First-principles data

| Formula | Space group | Theory | Degree of spin polarization of the current [%] |
|---|---|---|---|
| K2PuS4U | P2/m | r2SCAN+rVV10 | 100 |
| Cs2Cu3ZnF12 | R-3m | r2SCAN | -64 |
| Mn2N8NiSr8 | C2/m | r2SCAN | 100 |
| CaCs3Np3S8 | R-3m | r2SCAN+rVV10 | 100 |
| CoHPSr | P4/nmm | r2SCAN | 40 |
| Am2IO2 | C2/m | r2SCAN | 100 |
| Cs2P2Rb | C2/c | r2SCAN+rVV10 | -100 |
| CsK2VBr8 | P2/m | r2SCAN+rVV10 | -1 |